crystal & case & method & remark & mean bond distance between the vanadium atom and its first neighbours [angstrom] & magnitude of the V off-centring from the lattice site [angstrom] & magnetic moment per impurity atom [μ_B] & mean NN distance d$_{NN}$ of the replaced atom (undoped host) [angstrom] \\
\hline
P-3m1 HfS$_2$ doped with 3.1×10^20 cm^-3 V on Hf sites (2.08% substitution) & bulk, supercell model with neutral dopants, fixed undoped r2SCAN+rVV10 lattice, Wyckoff site symmetry -3m & r2SCAN+rVV10 & not checked against measurements & 2.431 & 0.00 & 1 & 2.539 \\